Calculated properties

Ti6AlSiC4 (P-6m2) by HSE06 hybrid DFT => energy of formation -0.96 eV per atom
cubic Ba2GaSbO6 (Fm-3m) by HSE06 hybrid DFT => energy of formation -2.28 eV per atom
monoclinic PtSeS (P2/m) by rVV10 => energy of formation -0.40 eV per atom
orthorhombic VTa (Cmmm) by PET-OMAD-S (machine-learned potential) => energy of formation 0.08 eV per atom
Mg5AsP7 (Cm) by WC (remark: doubtful: it includes the strain energy of another functional's geometry) => energy of formation -0.43 eV per atom
hexagonal La2Ni2AsP (P-6m2) by r2SCAN meta-GGA => energy of formation -1.22 eV per atom
NaScCuAgCl6 (R3) by r2SCAN meta-GGA => energy of formation -1.63 eV per atom
CaZrP2O8 (C2/m) by MACE-MPA-0+D3(BJ) (machine-learned potential) => energy of formation -3.00 eV per atom
monoclinic Ca2AlGaTa2O10 (C2) by r2SCAN+D3(BJ) (remark: doubtful: it includes the strain energy of another functional's geometry) => energy of formation -3.15 eV per atom
monoclinic Rb2CaThO4 (P2/m) by MACE-MPA-0 (machine-learned potential) => energy of formation -2.76 eV per atom
hexagonal WMo3S8 (P-6m2) by rVV10 => energy of formation -0.95 eV per atom
trigonal LiInRuH6 (P312) by RPA@r2SCAN => energy of formation -0.04 eV per atom
trigonal CaAg2Se2 (P-3m1) by r2SCAN meta-GGA => energy of formation -0.99 eV per atom
trigonal MgZn3S4 (P3m1) by PET-OMat-S (machine-learned potential) => energy of formation -0.96 eV per atom
rhombohedral MgCdZn5S7 (R3m) by DFT (PBEsol) => energy of formation -0.87 eV per atom
LaAuCdGe2 (I-4m2) by r2SCAN meta-GGA => energy of formation -0.54 eV per atom
monoclinic PbSbO2I (P2_1/m) by DFT (PBEsol) => energy of formation -1.19 eV per atom
trigonal RbNaZn2Bi2 (P-3m1) by r2SCAN+D4 (remark: doubtful: it includes the strain energy of another functional's geometry) => energy of formation -0.30 eV per atom
cubic CuIn2 (Fm-3m) by SevenNet-0 (machine-learned potential) => energy of formation -0.01 eV per atom
monoclinic Zr2TiPtSi4 (Pm) by HSE06 hybrid DFT (remark: doubtful: it includes the strain energy of another functional's geometry) => energy of formation -0.74 eV per atom
orthorhombic zinc tantalate (Imm2) by r2SCAN+rVV10 => energy of formation -2.78 eV per atom
BeZn3S4 (P-43m) by DFT-LDA => energy of formation -0.96 eV per atom
orthorhombic TaAgAl (Imma) by DFT (PBEsol) => energy of formation -0.02 eV per atom
BaAgAl (P4/nmm) by r2SCAN meta-GGA => energy of formation -0.21 eV per atom
orthorhombic ZrTi5Ga2N2 (Amm2) by r2SCAN meta-GGA => energy of formation -1.17 eV per atom
trigonal V2CrS6 (P-31m) by MS1 (remark: doubtful: it includes the strain energy of another functional's geometry) => energy of formation -0.79 eV per atom
tetragonal LaRu2Al2 (I4/mmm) by rMS-RPBEl => energy of formation -0.42 eV per atom
Sc2RhZn (Fm-3m) by PET-OMAD-S (machine-learned potential) => energy of formation -0.68 eV per atom
hexagonal ZrPtAl (P6_3/mmc) by AM05 (remark: doubtful: it includes the strain energy of another functional's geometry) => energy of formation -0.96 eV per atom
monoclinic Pb2ZnO2I2 (C2/m) by rVV10 => energy of formation -1.23 eV per atom
rhombohedral Mg2HgZn2Se5 (R3m) by PET-OMat-S (machine-learned potential) => energy of formation -0.80 eV per atom
AgCuZnSnSe4 (I-4) by DFT-LDA (remark: doubtful: it includes the strain energy of another functional's geometry) => energy of formation -0.31 eV per atom